DFT results

We ran ωB97X-D3(BJ) on gas-phase Ir(EtCp)(CO)_2 + CH₃ ⟶ Ir(cyclo[C(CH₂CH₂)CHCHCHCH])(CO)₂ + CH₄ and found that its Hirshfeld charge q(Ir) in the first product is 0.04 e, its distance between the newly bonded C and H atoms in the second product is 1.10 Å, its Mayer's bond order for the new carbon-hydrogen bond in the second-listed product is 1.00 and its Hirshfeld charge on C in the second product is -0.17 e.